Computed values

compound	system	functional	remark	result
Ir_5/ML-MoS2 (ML = monolayer)	lowest-energy geometry found, no chemical reaction with the support	r2SCAN+rVV10	this method missed its lab check	energy gain per atom on clustering of isolated adatoms (positive if clustering is favorable) 1.52 eV; adatom detachment energy (one atom, final state an isolated adatom) 2.35 eV; per-atom energy with the bulk metal as zero 2.87 eV; binding energy per atom relative to free atoms (positive = bound) 4.71 eV
gas-phase reaction Cr(CO)6 → Cr(CO)5 + CO	-	r2SCAN-D4//PBE0-D3(BJ)	this method missed its lab check	bond-breaking enthalpy at 298 K 187.8 kJ/mol
Zr(NEtMe)4 adsorbed on bare Si(100), with buckled dimers (p(2×2))	not dissociated, surface concentration 0.42E14 cm-2	RPBE-D3//r2SCAN+rVV10	the same calculation in r2SCAN+rVV10 missed its lab check; partly dissociated, with a bond stretched by over 18%	E_ads (negative for stable adsorption) -3.48 eV
sodium–aluminum neutral-atom pair in isolation	state: lowest found, energy reference: free atoms	scalar-relativistic CCSD(T)	not checked against measurements	interaction potential at an internuclear distance of 0.8 Å 93.72 eV; interaction potential at an internuclear distance of 0.9 Å 57.38 eV; interaction potential at an internuclear distance of 1 Å 36.59 eV; interaction potential at an internuclear distance of 1.1 Å 24.38 eV; interaction potential at an internuclear distance of 1.2 Å 16.97 eV; interaction potential at an internuclear distance of 1.3 Å 12.27 eV
CuCl(110)	reaction Cu* + Cl* + NH3(g) → Cu vacancy + Cu(NH2)(g) + HCl(g) at a top Cu atom (originally bonded to 3 Cl), 1.60 nm² cell	rev-vdW-DF2//r2SCAN+rVV10	r2SCAN+rVV10 missed its lab check on which materials etch; the whole slab distorted, so it may not be the real surface	energy of the overall reaction per atom removed 3.89 eV
Ga dangling-bond centre with two As and one O neighbours near the interface of Al2O3 and cation-terminated In0.5Ga0.5As(001)	0.5 Å into the In0.5Ga0.5As from interface 2, the lower cation-terminated (001) face of In0.5Ga0.5As against Al2O3, total charge 0, reaction: Ga• + H2 → Ga-H + H	r2SCAN + harmonic transition-state theory	one path at one site in one model; the released atom ends up bonded, not free; the end is hardly a minimum; only H's modes are counted; no tunnelling; not checked against measurements	H/D KIE for the reverse step at 125 °C 1.8; H/D KIE for the reverse step at 400 °C 1.6
interstitial B at the Σ5 (310)[001] STGB in L1_2-ordered Al3Sc	1 solute atom per 1.06 nm²	r2SCAN meta-GGA	not checked against measurements	E_seg,min (bulk interstitial reference in Al3Sc, negative = bound) -1.05 eV
gas-phase dissociation Ru(acac)2(CO)2 → Ru(acac)(CO)2 + acac	acac: acetylacetonato	PBE0-D3(BJ)//ωB97X-D3(BJ)	not checked against measurements	BDE(0 K) 3.05 eV
gaseous GeMe3Br	name: bromotrimethylgermane	r2SCAN-D4//ωB97X-D3(BJ)	not checked against measurements	ionization energy without geometry relaxation 9.43 eV; adiabatic ionization energy 9.16 eV
gas-phase ion-pair formation e⁻ + MoCl4(OMe) → MoCl3(OMe)⁺ + Cl⁻ + e⁻	-	PBE0-D3(BJ)//ωB97X-D3(BJ)	not checked against measurements	thermodynamic threshold energy at 0 K 6.90 eV
non-crystalline In-Ga oxide of metal composition In:Ga = 3:1	Ga atom (bonded to 4 O at 1.80 to 1.91 Å), quenched, defect-free, sample ID 2	r2SCAN with semicore states	such values missed their lab check; a learned potential made the glass	NQCC C_Q for Ga-71 14.7 MHz
bare monoclinic-phase ZrO2 (-111) substrate	C atom (bonded to O and 2 C) of intact adsorbed hexafluoroacetylacetone (enol), θ = 0.75 nm⁻²	PBEsol ΔSCF on r2SCAN+rVV10 geometries	not checked against measurements; at best metastable, as a reacted form is lower	C 1s binding energy shift relative to C bonded to O and 2 C in gas-phase Hhfac (heavy-atom neighbors at 1.23, 1.43 and 1.54 Å) -2.50 eV
a-SiO2/a-InGaZnO4 stack	model's only Zn atom bonded to three O in the amorphous InGaZnO4 in a stack	PBEsol on HSE06 geometries	atoms' shifts narrowly missed their lab check; one small model of the interface	initial-state Zn 2p BE shift vs. the mean BE inside a-InGaZnO4 0.34 eV
hydroxylated (-111)-oriented monoclinic HfO2 surface with 2.3 × 10¹⁴ terminal and 2.3 × 10¹⁴ bridging OH per cm²	band of the antisymmetric C-F stretch of CF bonded to C and two F (mixed with the skeletal bend at C bonded to C and three F; the higher in wavenumber of 2 such; one mode per cell) at the reacting site after the step OH* + CF3COOH → O2CCF3* + H2O, 1.3 nm² supercell	r2SCAN+rVV10	such values missed their lab check in r2SCAN+rVV10; the product may have lower forms	harmonic vibrational frequency 1218 cm^-1; harmonic vibrational frequency upon H-to-D isotopic substitution 1218 cm^-1
silicon–carbon bond cleavage by HF under aqueous conditions for SiC or SiCO modeled as the cluster Si(CH2SiH3)(OH)2-CH2SiH3	dissociative reaction path, 1 M etchant, 3 added explicit waters	PBE0-D3(BJ)/SMD//B3LYP-D4	this method missed its lab check	ΔG of the reactant complex vs. separated reactants (25 °C) 16.3 kJ/mol; Gibbs energy of the first transition state relative to the separated reactants (Si-C breaks and H transfer, 25 °C) 143.3 kJ/mol; Gibbs energy of the first intermediate relative to the separated reactants (with the bond broken and nothing in its place, 25 °C) 105.2 kJ/mol; G(TS2, 2 H transfers) − G(separated reactants) at 25 °C 120.2 kJ/mol; G_rel of Int2 (bond cleaved without replacement, T = 25 °C, isolated reactants as zero) 120.3 kJ/mol; ΔGPC relative to isolated reactants (T = 25 °C) -77.9 kJ/mol
amorphous multicomponent oxide with In, Ga and Zn cations in a mole ratio of 3:1:2	O atom (neighbours Ga at 1.81 Å (which has 4 O), Zn at 1.90 Å (5 O), In at 2.23 Å (6 O); 3.4 Å from the defect) at an O vacancy (charge 0; the missing O was bonded to 2 In and 1 Ga; nearest metals In at 1.7 Å, In at 2.3 Å, Ga at 2.4 Å, Ga at 3.1 Å and Zn at 3.5 Å)	r2SCAN meta-GGA	not checked against measurements; a learned potential made the glass; it may ionize in a larger cell; with the core hole its sign may differ	initial-state ΔBE(O 1s) vs. the O mean in the defect-free film -0.62 eV; O 1s binding energy shift in the initial-state approximation, relative to the same atom without the defect -0.34 eV